First-principles data

Compound & Symmetry & Functional & Remark & Formation energy [eV per atom] \\
\hline
tetragonal Ag2Cu3Zn & #123 & LDA & - & 0.04 \\
tetragonal BaAu2ZnGa & #119 & PBEsol & - & -0.53 \\
Hf2RuN3 & I4/mmm & LDA & - & -1.46 \\
Ta2Pt & I4/mmm & AM05 & - & -0.43 \\
orthorhombic PdAuAgIn & #47 & PBEsol & - & -0.28 \\
trigonal Pd2Mg3 & #164 & PBEsol & - & -0.51 \\
triclinic Ag4Hg2Si2Te5Se3 & #1 & PBEsol & - & -0.12 \\
cubic Ni3PdZn8 & #221 & MACE-MPA-0 (machine-learned potential) & - & -0.05 \\
NiSbO2 & C2221 & r²SCAN & - & -0.95 \\
HfCu3Se2S2 & Cmm2 & r2SCAN+SOC & - & -0.68 \\
Ga6SbAs5 & Cm & PET-MAD-S 1.6 (machine-learned potential) & - & -0.26 \\
monoclinic Li2GeSe3 & #9 & SCAN+rVV10 & doubtful: it includes the strain energy of another functional's geometry & -0.88 \\
ScInO & R-3m & rMS-RPBEl & doubtful: it includes the strain energy of another functional's geometry & -1.96 \\
AuBiIn & F-43m & PBEsol & - & -0.08 \\
monoclinic Sc2TiC2 & #15 & r2SCAN+SOC & - & -0.77 \\
trigonal YAlSe3 & #156 & r2SCAN+rVV10 & doubtful: it includes the strain energy of another functional's geometry & -1.53 \\
tetragonal HfTi2InB & #123 & AM05 & - & -0.40 \\
SrAg6F8 & R-3 & r2SCAN-L & doubtful: it includes the strain energy of another functional's geometry & -1.67 \\
tetragonal Ti2InAl & #123 & HSE06 & doubtful: it includes the strain energy of another functional's geometry & -0.34 \\
orthorhombic VWRhPt & #47 & MACE-MPA-0 (machine-learned potential) & - & -0.36 \\
Ca3In6Bi2Sb & C2/m & PBEsol & - & -0.43 \\
TlIn4I5 & Immm & PBEsol & - & -0.58 \\
orthorhombic AuAg2In & #47 & r²SCAN & - & -0.11 \\
hexagonal Ti2AuNiAl2 & #187 & PET-OMat-S (machine-learned potential) & - & -0.50 \\
orthorhombic Zr2HgN & #63 & PET-OMat-S (machine-learned potential) & - & -1.08 \\
trigonal InAl5As6 & #156 & HSE06 & - & -0.57 \\
orthorhombic Ga2Al2N3P & #25 & PBEsol & - & -0.71 \\
rhombohedral Co4As4SeS3 & #146 & r²SCAN & - & -0.46 \\
MgHf2C & R3m & r²SCAN & - & -0.55 \\
triclinic AgAl5 & #1 & HSE06 & doubtful: it includes the strain energy of another functional's geometry & 0.07 \\
tetragonal PbS2 & #140 & r²SCAN & - & -0.43 \\
trigonal PbZn3Se3Te & #156 & PET-OMat-S (machine-learned potential) & - & -0.53 \\